Simulation summary

crystal	space group	method	remark	energy of mixing from PtPd3 and PtFe3 in the Pm-3m structure [meV/atom]
Pt2FePd5 intermetallic	I4/mmm	PBEsol	doubtful	-40.39
PtFe2Pd intermetallic	P4/mmm	vdW-DF-cx	doubtful: it includes the strain energy of another functional's geometry	-95.31